Calculated properties

Task: estimate the HSE06 at r2SCAN's lattice result for an oxygen-for-fluorine substitution next to a vacant fluorine site in fluorite CaF2 (charge +1, C2v symmetry, local vibrational mode: the only one) (remark: may lie within the host's longitudinal optical band).
Answer: harmonic wavenumber 456 1/cm

Task: estimate the HSE06 result for Rh on Y's site in YAG (Y3Al5O12) (Ia-3d) (remark: a charge may not be stable; a further charge may be stable).
Answer: highest stable defect charge state 2 e

Q: What does r²SCAN give for polar orthorhombic (Pca21) Hf0.5Zr0.5O2 with N on 3.12% of the anion sites and compensating vacancies on 1.56% of the O sites ((001) film at 0% biaxial strain, one quasi-random Hf16Zr16O61N2 cell, uniform polarization reversal with oxygen crossing the cation planes, through Pbcm) (remark: the same calculation in r2SCAN+rVV10 missed its lab check; real films switch at far lower fields)?
A: The ideal coercive field from the steepest point of the switching energy profile, forward is 18.3 MV/cm and the intrinsic switching field from the maximum slope of the energy path, backward is 17.4 MV/cm.

Q: What does HSE06 give for a silicon-for-hafnium substitution next to a vacant oxygen site in ZrHfO4 (Pc, monoclinic) (O site, CN = 2 Hf + 1 Zr, ⟨d⟩ = 2.11 Å, M = 0 μB (q = 0) and 1 μB (q = -1), metastable geometry for q = -1) (remark: it has rearranged away from the named sites; the host also self-traps holes; such values missed their lab check)?
A: The PL FWHM (0 K, hole capture, initial charge -1) is 0.50 eV.